Computed values

* Mo4Ag in I4/m: DFT (LDA) formation energy from the elements 0.34 eV atom⁻¹
* Ti2V3Rh in R-3m: DFT-PBEsol formation energy from the elements -0.28 eV atom⁻¹
* BaRu2AsP in I4mm: rSCAN (remark: doubtful: it includes the strain energy of another functional's geometry) formation energy from the elements -0.94 eV atom⁻¹
* BaCdO2 in P3121: hybrid DFT (HSE06) formation energy from the elements -1.85 eV atom⁻¹
* Sc5Sb4Se in I4/m: hybrid DFT (HSE06) formation energy from the elements -1.27 eV atom⁻¹
* MnGa2Al6 in P-62c: DFT (r2SCAN) formation energy from the elements 0.05 eV atom⁻¹
* LuScTe2 in P-3m1: rMS-RPBEl (remark: doubtful: the cell isn't fully relaxed) formation energy from the elements -1.16 eV atom⁻¹
* Sr2LuNbO6 in C2/m: DFT (LDA) (remark: doubtful: it includes the strain energy of another functional's geometry) formation energy from the elements -3.47 eV atom⁻¹
* CaY3Al8 in R3m: DFT (r2SCAN) formation energy from the elements -0.53 eV atom⁻¹
* ordered Hf0.5Zr0.5SnO4 in Pm: DFT-PBEsol formation energy from the elements -2.61 eV atom⁻¹
* HfSnS2Se2 in Cm: r²SCAN+D3(BJ) formation energy from the elements -1.06 eV atom⁻¹
* ordered Sn0.5Si0.5Pb6 in R3m: BEEF-vdW (remark: doubtful: it includes the strain energy of another functional's geometry) formation energy from the elements 0.34 eV atom⁻¹